First-principles data

## TiZrK₂O₆ (Cm, No. 8), uniaxial strain ε = +0.8% along [100]
DFT-PBEsol results
computed min. direct gap: 2.466 eV

## Al₅As₄Sb (I4̄, No. 82), uniaxial strain ε = +0.75% along [001]
DD-r2SCANH results
computed min. direct gap: 2.498 eV